DFT results

ordered In0.25Al0.75As in P-43m, W atom occupying an In lattice site, alloy with ordered site occupancies / DD-RSH-CAM / distance from the W atom to its nearest neighbour, As (charge +1) 2.47 Å / displacement of the W atom from the lattice site (charge +1) 0.02 Å / distance from the W atom to its nearest neighbour, As (charge 0) 2.50 Å / displacement of the W atom from the lattice site (charge 0) 0.09 Å / distance from the W atom to its nearest neighbour, As (charge -1) 2.54 Å / displacement of the W atom from the lattice site (charge -1) 0.00 Å